Calculated properties

We ran r²SCAN on r²SCAN+rVV10 geometries on intact adsorbed MoCl5 on amorphous Al2O3 with 7.2 OH per nm² (coverage 0.90 per nm²) (remark: one small patch, and a learned potential made the glass; the surface is metastable, as it has a lower form) and found that its vacuum-level shift upon adsorption (vs. the adsorbate-free surface) is 0.73 eV.

When vacancy-assisted indium migration in Ti₅Si₃ (P6₃/mcm) (on Ti's site, paired with a vacancy of Ti) is calculated with PBEsol on r²SCAN geometries (remark: not checked against measurements), the impurity–vacancy binding energy (positive if attractive) is 0.30 eV.

We ran PBEsol + Kubo-Greenwood on a random distribution of V on the Si sublattice of V₃Si (Pm3̄n) (6.2 per 100 lattice sites, or 25% of the Si sites, atoms at rest, averaged over directions) (remark: may be somewhat high, as the method gives the perfect crystal a resistivity too) and found that its residual resistivity ρ0 is 71.6 micro-ohm cm and its residual resistivity per unit defect concentration is 11 μΩ cm per % of sites.

When an Al atom (bonded to 1 O at 1.90 Å and 5 Ti at 2.76 to 3.14 Å; 2.7 Å from the defect's centre; in the electrode's outer plane) at a Ti vacancy (in the electrode's outer plane) in a stack of monoclinic-phase HfO₂(001) capacitor with Ti₃AlC(001) electrodes is calculated with LAK ΔSCF on r²SCAN geometries (remark: atoms' shifts narrowly missed their lab check; one small model of the interface; atoms move off their sites; the stack's own moments are left out; the frozen core made Al's shifts 12% off in test molecules), the Al 2p core-level shift relative to the mean binding energy inside the defect-free electrode is 0.84 eV.

When the dissociation of adsorbed RhF₆ into adsorbed RhF₅ and F on NH-precovered Rh(111) (6.0 NH per nm²) (1.01 nm² cell) is calculated with r²SCAN+rVV10//rev-vdW-DF2 (remark: the same calculation in rev-vdW-DF2 missed its lab check on clean surfaces' barriers; the layer rearranges into a higher form than its reference, and a lower one may exist; any barrier to entering the layer is left out; the slab's lower magnetic state isn't used), the apparent activation energy relative to the gas-phase reactant is -4.88 eV.

When TiO₂ (anatase, 24 f.u.) with 2 of the Ti sites occupied by Ga and 1 of the O sites vacant (lowest arrangement found, stress-free, space group Pm, the ideal anatase cell's axes a ≤ b) is calculated with r²SCAN+rVV10 (remark: this method missed its lab check), the soft-mode frequency along the a axis is 253 cm^-1, the b-axis soft-mode frequency is 235 cm^-1, the soft-mode frequency (E ∥ c) is 330 cm^-1, the fraction of the a-axis ionic permittivity due to the soft mode is 0.40, the ratio of the soft-mode dielectric strength to the ionic permittivity along b is 0.25 and the soft-mode dielectric strength normalised to the sum over all polar phonons (E ∥ c) is 0.26.

When a C atom (in C5HF6O2; bonded to 3 F and C; one of 2 alike) of reacted hexafluoroacetylacetone (enol) (split into C5HF6O2 (on Zn) and H (on O)) on clean (101̄0) surface of wurtzite ZnO (coverage 0.75 per nm²) is calculated with HSE06 ΔSCF on r²SCAN+rVV10 geometries (remark: not checked against measurements; other products may be lower), the C 1s core-level shift relative to C bonded to 3 F and C in gas-phase Hhfac, averaged over 2 such atoms is -1.44 eV.

We ran LAK on r²SCAN geometries on an O atom (bonded to 1 In and 3 Zn; 3.55 Å from the defect) at an O vacancy holding one H (charge +1; as H on metal; the missing O was bonded to 2 In and 1 Zn; nearest metals Zn at 2.0 Å, In at 2.1 Å, In at 2.5 Å, Zn at 2.8 Å and Zn at 3.2 Å) in amorphous In-Zn oxide (In:Zn = 1:5) (remark: such values missed their lab check; a learned potential made the glass) and found that its electric quadrupole coupling constant C_Q of the O-17 nucleus is 1.14 MHz.

When a ligand-transfer intermediate in the gas-phase reaction WOCl₄ + In(CH₃)₃ → WO(CH₃)Cl₃ + In(CH₃)₂Cl (singlet, with both the old and the new bonds) is calculated with PBE0-D3(BJ)//ωB97X-D3(BJ) (remark: not checked against measurements), the ΔH_298 with respect to the isolated reactants is -17.6 kJ mol⁻¹.

When the C_As-V_As complex in cubic AlAs (charge +2, atom: As with 4 Al at 2.39 to 2.50 Å, 4.1 Å from the defect) is calculated with PBEsol ΔSCF on r²SCAN geometries (remark: such values missed their lab check; one k-point can split like atoms by about 0.3 eV), the As 3d core-level binding energy shift from the defect-free crystal is 0.72 eV.

We ran DFT-r2SCAN on Co₂MoB₄ (Immm) (remark: not checked against measurements) and found that its ballistic conductance per unit area across the (001) plane is 0.393 ×10¹⁵ S/m², its ballistic conductance per unit area across the (100) plane is 0.512 ×10¹⁵ S/m², its ballistic conductance per unit area across the (010) plane is 0.598 ×10¹⁵ S/m², its ballistic conductance per unit area across the (110) plane is 0.576 ×10¹⁵ S/m², its ballistic conductance per unit area across the (101) plane is 0.509 ×10¹⁵ S/m² and its ballistic conductance per unit area across the (011) plane is 0.588 ×10¹⁵ S/m².

We ran DFT-PBEsol on an ordered alloy with iron at a site fraction x = 1/8 on the titanium sublattice of TiN (Fm3̄m) (neutral Ti7FeN8 cell of symmetry Fm-3m) and found that its mean lattice parameter ⟨a⟩ (host-cell basis) is 4.201 Å.